Calculated properties

| Formula | Symmetry | Case | Functional | Remark | ⁶⁹Ga principal hyperfine coupling constant (smallest in magnitude) [MHz] | Intermediate-magnitude principal value of the ⁶⁹Ga hyperfine tensor [MHz] | Largest-magnitude principal value of the ⁶⁹Ga hyperfine tensor [MHz] |
|---|---|---|---|---|---|---|---|
| wurtzite GaN | P63mc | Cd on Ga's site next to Fe on Ga's site, charge -1, spin 5/2, about Cs symmetry, nucleus: Ga with 4 N at 1.94 to 1.95 Å, 3.19 Å from the atom with the most spin, mean of 2 alike | HSE06 | the isotropic part lacks core polarization | 4.38 | 5.21 | 7.47 |